transition-state theory on PBE0-D3(BJ) predicts that the gas-phase reaction BiEt3 → BiHEt2 + C2H4 (remark: not checked against measurements) has a log10 of the high-pressure-limit unimolecular rate constant k∞ in s⁻¹ at 200 °C of -10.5, a log10 of the high-pressure-limit unimolecular rate constant k∞ in s⁻¹ at 300 °C of -6.2 and a log10 of the high-pressure-limit unimolecular rate constant k∞ in s⁻¹ at 400 °C of -3.2.